formula	symmetry	functional	total magnetic moment per atom [Bohr magnetons per atom]
orthorhombic Ti$_{3}$GeO$_{8}$	C222, #21	HSE	0.00